Calculated properties

1. MgPb7SeS7 in Cm: DFT-HSE06 (remark: doubtful: it includes the strain energy of another functional's geometry) energy of mixing ΔE_mix (reference states: MgPb7Se8 and MgPb7S8, both in space group C2/m) 2.188 meV/atom